First-principles data

At the PBEsol on HSE06 geometries level, La on the Hf site in ferroelectric orthorhombic hafnium oxide (charge +1, spin 1, about C1 symmetry, nucleus: Hf with 7 O at 2.02 to 2.23 Å, 2.19 Å from the atom with the most spin) (remark: a lower, rearranged state exists; the defect's images may have set the spin's place; the electron may be partly the host's own; the isotropic part lacks core polarization) shows an isotropic ¹⁷⁷Hf hyperfine coupling a of -8.75 MHz and an axial ¹⁷⁷Hf hyperfine coupling b (A∥ = a + 2b) of -0.20 MHz.